{"formula": "the reaction Co(CO)3(NO)(g) + 2 SiH3N(CH3)2(g) → CoSi2(s) + HN(CH3)2(g) + HCN(g) + 4 CO(g) + 7/2 H2(g) + NH3(g)", "xc": "ωB97M(2) with measured sublimation enthalpies and rev-vdW-DF2's formation energy of the solid", "remark": "the same calculation in ωB97M-V missed its lab check", "ΔH_298K for the reaction [eV]": 2.25}